DFT results

When CeCo2Al6 (Pmma) is calculated with r²SCAN, the volume per atom is 16.4 Å³ per atom.
When Ni3Mn2O6 (C2) is calculated with r2SCAN+U, the maximum local moment m_max is 3.35 Bohr magnetons, the magnetisation μ_0M is 0.63 T and the ferromagnetic stabilization energy relative to the lowest competing magnetic order is -47 meV per magnetic atom.
We ran r2SCAN+rVV10 on CaBiBr2 (R-3m) and found that its volume per atom is 34.5 Å³ per atom.
We ran r²SCAN on Pd4Pt3Cu4 (R-3m) (remark: the magnetic order is undecided) and found that its net spin moment is 0.10 μB per atom.